Simulation summary

Formula & Symmetry & Method & Mean atomic volume [Å3/atom] \\
\hline
Mo$_4$Ag$_3$ & #69 & r²SCAN & 16.2 \\
Cu3SbTe4 & I-42m & r²SCAN & 27.9 \\